Task: estimate the MS1 result for Rb<sub>2</sub>LiRhBr<sub>6</sub> (11-20) (space group P-3m1, trigonal) (14.5 Å film).
Answer: valence band maximum below the vacuum level 6.00 eV

Task: estimate the HISS result for the (11-20) surface of Pb4CdS3Se2 (space group R3m) (6.2 Å film) (remark: doubtful: the cell's symmetry or starting geometry may have kept it from a lower structure).
Answer: valence band maximum below the vacuum level 5.28 eV

Q: What does r²SCAN-L give for a film, in (10-11) orientation, of strontium monoxide (about 15 Å thick, with S for the outermost O)?
A: The valence band maximum below the vacuum level is 6.46 eV.

Task: estimate the HSE06 result for ScAgF<sub>4</sub> (010) (space group P2<sub>1</sub>/c, monoclinic) (7.8 Å film).
Answer: valence band maximum below the vacuum level 7.74 eV

Task: estimate the WC result for HfTiTe<sub>4</sub> (110) (space group Imma, orthorhombic) (5.5 Å film).
Answer: valence band maximum below the vacuum level 5.01 eV

Q: What does r2SCAN give for a two-dimensional (2D) nanosheet of Sn<sub>4</sub>TeS<sub>7</sub> (space group P3m1, trigonal) (2 layers) (remark: doubtful)?
A: The valence band maximum below the vacuum level is 6.52 eV.

Q: What does HISS give for a two-dimensional (2D) nanosheet of LaAt<sub>3</sub>?
A: The valence band maximum below the vacuum level is 6.35 eV.

Task: estimate the r²SCAN+D3(BJ)-ATM result for α-sodium tetrathioantimonate (001) (10.8 Å film).
Answer: valence band maximum below the vacuum level 6.50 eV